First-principles data

According to HSE06 hybrid DFT, Na₄H₂O₂BrCl [Pm] (-1% [010] uniaxial strain) has a calculated band gap of 4.8 eV.
At the HSE06 hybrid DFT level, Mo₂ZrSiC₄ [P3m1] (under biaxial strain of -0.5% in the (101̄0) plane) shows a calculated band gap of 0.0 eV.
According to HSEsol, GaRaO₆I [P312] has a calculated band gap of 4.2 eV.
At the DFT-LDA level, Sn₂Si₂CGe₃ [Amm2] (P = 8 GPa) shows a calculated band gap of 0.0 eV.